{"compound": "SrMg2Sn2", "space_group": "P4/nmm", "system": "(100) surface, 9.5 Å film", "method": "r²SCAN", "γ_surf [J/m^2]": 0.63}
{"compound": "Ca2 Cr3 O8(110) surface", "space_group": "C2/m", "system": "slab thickness = 5.1 Å", "method": "HSE06", "remark": "doubtful: the cells may be in different spin or electronic states, so their differences needn't come from the stated change", "calculated band-gap energy [eV]": 0.00}
{"compound": "Cu1 H2 Ti2(100) surface", "space_group": "I4/mmm", "system": "slab thickness = 4.7 Å", "method": "HSE06", "remark": "doubtful: it includes the strain energy of another functional's geometry", "γ_surf [J/m^2]": 1.93}
{"compound": "Co1 La2 Mn1 O6(010) surface", "space_group": "P2₁/c", "system": "slab thickness = 10.8 Å", "method": "PBEsol", "total magnetic moment per atom [Bohr magnetons per atom]": 0.45}
{"compound": "Co3PdNi4", "space_group": "Pm", "system": "Al substituting for Co (next to 6 Co, 5 Ni and 1 Pd), 1 in 12", "method": "HSE06", "remark": "doubtful: the cells may be in different spin or electronic states, so their differences needn't come from the stated change", "electronic DOS in a window of about ±0.4 eV centered on the Fermi energy [states/eV per atom]": 0.267, "spin polarization near EF [%]": -15.53, "M_tot per cell [Bohr magnetons]": 35.02, "maximum site-projected spin moment [Bohr magnetons]": 2.156}
{"compound": "Al3 Co1 Sn2 Zr3(101̄0) surface", "space_group": "P6̄2m", "system": "slab thickness = 12.1 Å", "method": "HSEsol", "electronic DOS in a window of about ±0.2 eV centered on the Fermi energy [states/eV per atom]": 0.330, "spin polarization near EF [%]": 11.41, "maximum site-projected spin moment [Bohr magnetons]": 1.235}
{"compound": "Cu1 Sb2 Sn1", "space_group": "I4̄2d", "system": "neutral vacancy on the Cu sublattice (VCu), 32-atom host supercell", "method": "HSE06", "electronic DOS in a window of about ±0.4 eV centered on the Fermi energy [states/eV per atom]": 0.433}
{"compound": "Cu1 Ga1 Rh1 Ta1(110) surface", "space_group": "F4̄3m", "system": "slab thickness = 10.8 Å", "method": "r²SCAN", "γ_surf [J/m^2]": 1.97}
{"compound": "Ti3Rh2Pd", "space_group": "P4/mmm", "system": "(110) surface, 8.2 Å film", "method": "r2SCAN+rVV10", "workfunction [eV]": 4.30}
{"compound": "Nb7 V1", "space_group": "I4/mmm", "system": "Zr-for-vanadium substitution (Zr_V), 1 out of 4", "method": "PBEsol", "electronic DOS in a window of about ±0.4 eV centered on the Fermi energy [states/eV per atom]": 1.433}
{"compound": "Cl1 Zr1", "space_group": "P3̄m1", "system": "two-dimensional crystal, 2-layer stack", "method": "HSE03", "calculated band-gap energy [eV]": 0.00}
{"compound": "Al2 C2 Mn1 Mo3", "space_group": "P3m1", "method": "PBEsol", "total magnetic moment per atom [Bohr magnetons per atom]": 0.21}
{"compound": "FrZnAs", "space_group": "P63/mmc", "system": "neutral Zn vacancy, 24-atom cell", "method": "r²SCAN", "average outward breathing displacement of the defect's nearest neighbours [Å]": 0.064, "maximum host-atom displacement [Å]": 0.103}
{"compound": "Fe3Al", "system": "(10-10) film, about 9 Å thick ({10-10} on the underlying hexagonal axes), with Mn for the outermost Fe", "method": "PBEsol", "total magnetic moment per atom [Bohr magnetons per atom]": 1.24}
{"compound": "As2 Ba2 Ca1 Cd2 Mg1 P2", "space_group": "Cm", "method": "PBEsol", "harmonic average of the effective mass of holes over crystal directions [m0]": 0.256, "G_VRH [GPa]": 30.85, "Young's modulus (Voigt–Reuss–Hill average) [GPa]": 77.00, "maximum phonon frequency at Γ (simulation cell) [cm^-1]": 270.5, "enthalpy of mixing ΔH_mix from the Cmc21 end members BaCaCdPAs and BaMgCdPAs [meV per atom]": -1.631, "Poisson's ratio νH in the Hill approximation": 0.248}
{"compound": "CuZnTe2", "space_group": "P3m1", "system": "(11-20) surface, 6.2 Å film", "method": "r2SCAN+rVV10", "calculated band-gap energy [eV]": 0.00}